Simulation summary

Within r2SCAN on r2SCAN+rVV10 geometries, a surface Si atom (bonded to 3 N, and to N of the adsorbate; 0.3 Å below the adsorbate-free surface's top heavy atom; one of 2 alike) beside intact adsorbed SiH(NMe2)3 on bare β-Si3N4(0001) (coverage 0.67 per nm²) (remark: the surface is metastable, as it has a lower form; at best metastable, as a reacted form is lower) is found to have a ground-state q_Bader(Si) of 3.02 e and a Bader charge on core-ionised Si, counting the hole's positive charge of 2.85 e.
A surface Si atom (bonded to 3 Si, and to N of the adsorbate; 1.4 Å below the adsorbate-free surface's top heavy atom) beside reacted ZrCp(NMe2)3 (split into C9H17FN2Zr (with F from the slab, on F) and C2H6N (on Si)) on silicon (100) surface in the 2×1 reconstruction with one fluorine atom bonded to each dimer atom (surface coverage 0.85 nm⁻²) was studied in r2SCAN on r2SCAN+rVV10 geometries (remark: other products may be lower), where its ground-state q_Bader(Si) equals 1.06 e.